Calculated properties

## bare TiN(100) surface, reaction [C4H9S]* + AlH3(NMe3) → H* + [C4H9S]AlH2(NMe3) (AlH3(NMe3) = trihydrido(trimethylamine)aluminium) at a full inhibitor layer of butanethiol (bound by BuSH → C4H9S* + ½ H2; 5.6 per nm²), less one molecule per cell,, cell footprint 1.78 nm²
optB88-vdW//r²SCAN+rVV10 results
remark: not checked against measurements; from a constrained structure, not a true saddle; the products lie above the transition state; the reference layer relaxed to a lower form; the top may be a constrained point on the way into the layer
transition-state energy relative to the separated reactants: -0.03 eV

## hydroxylated monoclinic ZrO2(-111) with 4.5 bridging OH nm⁻², bis(acetylacetonato)dicarbonylruthenium adsorbed, cell footprint 1.33 nm²
rev-vdW-DF2//r²SCAN+rVV10 results
remark: not checked against measurements; crowded by its periodic images; includes a rearrangement of the surface; the adsorbed molecule has a nearly broken bond
energy of molecular adsorption, with negative values meaning bound: -1.64 eV

## β-Si3N4(0001) with a mixed termination of Si-H at 6.0 nm⁻² and NH at 6.0 nm⁻², reaction Si-H* + RuCp2 → Si-Ru(C5H5)* + CpH (RuCp2 = bis(cyclopentadienyl)ruthenium), lateral cell area 1.50 nm², under 10 Pa of gas
transition-state theory on r²SCAN+rVV10 results
remark: this method missed its lab check on sticking probabilities; a lower path may exist
kB T² d ln k/dT for the reaction from the adsorbed state at 250 °C: 2.56 eV
log10 A (s⁻¹), reaction from the adsorbed state, 250 °C: 12.6
log k (base 10, k in s⁻¹) for the surface reaction from the adsorbed state at 250 °C: -12.1
base-10 logarithm of the reverse rate coefficient in s⁻¹ at 250 °C: 8.6
log10 of the reaction probability per impingement at T = 250 °C: -23.7

## native-oxide model for ruthenium consisting of a disordered RuO2 layer on Ru(0001) with 3.8 OH per square nanometre, reaction Ru(chd)(CO)3 → Ru(chd)(CO)2* + CO (Ru(chd)(CO)3 = tricarbonyl(1,3-cyclohexadiene)ruthenium), lateral cell area 1.57 nm², under 10 Pa of gas
transition-state theory on r²SCAN+rVV10 results
remark: this method missed its lab check on sticking probabilities; a lower, reacted state exists; a structure isn't fully relaxed; one patch of a glass that a learned potential made; other bonds change too; with estimated vibrations
log₁₀ of the net reaction rate per surface site (s⁻¹) at 150 °C, side reactions ignored: -3.7
log₁₀ of the net reaction rate per surface site (s⁻¹) at 250 °C, side reactions ignored: -0.7
log₁₀ of the net reaction rate per surface site (s⁻¹) at 350 °C, side reactions ignored: 0.6
log₁₀ of the net reaction rate per surface site (s⁻¹) at 450 °C, side reactions ignored: 0.3

## clean ruthenium (0001) surface, reaction Si(OH)(OtBu)3 → Si(OH)(OtBu)2* + OtBu* (Si(OH)(OtBu)3 = tris(tert-butoxy)(hydroxy)silane) at a full inhibitor layer of butanethiol (bound by BuSH → C4H9S* + ½ H2; 5.7 per nm²), lateral cell area 1.57 nm², under 10 Pa of gas
transition-state theory on rev-vdW-DF2//r²SCAN+rVV10 results
remark: not checked against measurements; a surface atom is drawn up, over an unknown barrier; from a constrained structure, not a true saddle; with estimated vibrations
log k (base 10, k in s⁻¹) for the surface reaction from the adsorbed state at 250 °C: -58.3

## dried amorphous SiO2, with strained, exposed Si and 1.4 free OH per nm², tricarbonyl(trimethylenemethane)ruthenium adsorbed on a full inhibitor layer of butanethiol (bound by BuSH → C4H9S* + H*; 0.7 per nm²), 1.45 nm² cell
transition-state theory on optB88-vdW//r²SCAN+rVV10 results
remark: not checked against measurements; one patch of a glass that a learned potential made; the slab has a lower form; with estimated vibrations
activation energy for molecular desorption from the Arrhenius equation at 250 °C: 0.74 eV
log10 of the molecular desorption rate constant in s⁻¹ at 150 °C: 8.7
log10 of the molecular desorption rate constant in s⁻¹ at 250 °C: 10.4
log10 of the molecular desorption rate constant in s⁻¹ at 350 °C: 11.5

## amorphous MoO3, OH coverage 4.1 nm⁻² (native MoOx model), reaction [C4H10O3P]* + Ru(tmm)(CO)3 → [C4H10O3P]Ru(tmm)(CO)2* + CO (Ru(tmm)(CO)3 = tricarbonyl(trimethylenemethane)ruthenium) at a full inhibitor layer of butylphosphonic acid (bound by BuPO3H2 + OH* → PC4H10O3* + H2O; 3.4 per nm²), lateral cell area 1.46 nm², under 10 Pa of gas
transition-state theory on r²SCAN+rVV10 results
remark: not checked against measurements; an unconfirmed saddle; one patch of a glass that a learned potential made; with estimated vibrations
log₁₀ of the net reaction rate per surface site (s⁻¹) at 150 °C, side reactions ignored: -17.9
log₁₀ of the net reaction rate per surface site (s⁻¹) at 250 °C, side reactions ignored: -14.4
log₁₀ of the net reaction rate per surface site (s⁻¹) at 350 °C, side reactions ignored: -12.0

## bare W(110), reaction [C4H9S]* + HfCpCl3 → Cl* + [C4H9S]Hf(C5H5)Cl2 (HfCpCl3 = trichloro(cyclopentadienyl)hafnium) at a full inhibitor layer of butanethiol (bound by BuSH → C4H9S* + ½ H2; 6.1 per nm²), less one molecule per cell,, 1.48 nm² cell
optB88-vdW//r²SCAN+rVV10 results
remark: not checked against measurements; from a constrained structure, not a true saddle; the reference layer relaxed to a lower form
transition-state energy relative to the separated reactants: 1.26 eV
reaction barrier from the adsorbed state: 1.92 eV